PtPd3Mn4 (I4/mmm), -2.4% uniaxial strain along [100]
functional: HSE06
D(E) averaged from about 0.4 eV below to about 0.4 eV above EF: 0.257 states/eV per atom
maximum site-projected spin moment: 4.471 Bohr magnetons
strain-induced change in total energy: 3.663 meV per atom
uniaxial stress (tension positive): -3.238 GPa

Y3Mg2CaTe3Se3 (Cm, #8)
functional: r²SCAN+SOC
D(E) averaged from about 0.4 eV below to about 0.4 eV above EF: 0.423 states/eV per atom

ordered LaRuSi0.75Ge0.25 (I4mm, #107), at 1.5 GPa
functional: r2SCAN
D(E) averaged from about 0.4 eV below to about 0.4 eV above EF: 0.651 states/eV per atom

Al2In4N3Sb3 (P3m1, #156)
functional: HSE06
D(E) averaged from about 0.4 eV below to about 0.4 eV above EF: 0.143 states/eV per atom

Cr7V (Pm-3, #200)
functional: PBEsol
D(E) averaged from about 0.4 eV below to about 0.4 eV above EF: 0.854 states/eV per atom
VRH shear modulus G: 108.5 GPa
isotropic Young's modulus in the Voigt–Reuss–Hill (VRH) scheme: 286.2 GPa
maximum zone-centre vibrational frequency of the computational cell: 345.5 cm^-1
enthalpy of mixing ΔH_mix with respect to pure Pm-3n chromium and Pm-3n vanadium: 10.14 meV per atom
VRH Poisson's ratio: 0.319

Ta4Nb7Mo (I4/mmm)
functional: r2SCAN
D(E) averaged from about 0.4 eV below to about 0.4 eV above EF: 1.247 states/eV per atom
maximum zone-centre vibrational frequency of the computational cell: 216.6 cm^-1
mixing enthalpy with respect to P4/mmm TaMo2 and P4/mmm TaNb2: 1.458 meV per atom

CoPt2Mg (C2/m, #12)
functional: r²SCAN+rVV10
D(E) averaged from about 0.4 eV below to about 0.4 eV above EF: 0.567 states/eV per atom
spin polarisation in the vicinity of the Fermi level: -45.76 %
maximum site-projected spin moment: 2.122 Bohr magnetons

Zn3RuCd2 (R-3m, #166)
functional: PBEsol
D(E) averaged from about 0.4 eV below to about 0.4 eV above EF: 0.389 states/eV per atom
maximum zone-centre vibrational frequency of the computational cell: 302.8 cm^-1

Nb4Se7S (R3m)
functional: LDA
D(E) averaged from about 0.4 eV below to about 0.4 eV above EF: 0.715 states/eV per atom

CoScHf (Ima2, #46)
functional: SCAN+rVV10
D(E) averaged from about 0.4 eV below to about 0.4 eV above EF: 0.959 states/eV per atom

WTa5N6 (P-6, #174)
functional: N12
D(E) averaged from about 0.4 eV below to about 0.4 eV above EF: 0.284 states/eV per atom

TaZrY2As2 (Immm, #71)
functional: WC
D(E) averaged from about 0.4 eV below to about 0.4 eV above EF: 0.770 states/eV per atom

PtTa5 (Cmmm, #65)
functional: PBEsol
D(E) averaged from about 0.4 eV below to about 0.4 eV above EF: 0.808 states/eV per atom
maximum zone-centre vibrational frequency of the computational cell: 187.6 cm^-1

Ni5Mo (P-1, #2)
functional: MS1
D(E) averaged from about 0.4 eV below to about 0.4 eV above EF: 1.031 states/eV per atom

Pt3C (R-3c, #167)
functional: PBEsol
D(E) averaged from about 0.4 eV below to about 0.4 eV above EF: 0.483 states/eV per atom
C11: 280.0 GPa
C12: 274.4 GPa
C13: 235.7 GPa
C33: 317.6 GPa
C44: 73.09 GPa

ordered Mg0.5Hg0.5Se (P4/mmm, #123)
functional: HSE06
D(E) averaged from about 0.4 eV below to about 0.4 eV above EF: 0.182 states/eV per atom
maximum zone-centre vibrational frequency of the computational cell: 171.8 cm^-1
mixing enthalpy with respect to Fm-3m MgSe and Fm-3m HgSe: 33.76 meV per atom